Within HSE06 with spin-orbit coupling, CdSn4Te5 (space group R-3m) is found to have an E$_g$(HSE06) − E$_g$(HSE06+SOC) of 0.08 eV.

NaAuTe (space group P63/mmc) was studied in HSE06 with spin-orbit coupling, where its E$_g$(HSE06) − E$_g$(HSE06+SOC) equals 0.00 eV.